PBEsol predicts that N substituting for O (site 11 of 14) in La2Si2O7 (P1) (1 in 28) (remark: doubtful: two programs disagree under PBEsol) has a highest spin magnetic moment among all atomic sites of 0.543 Bohr magnetons.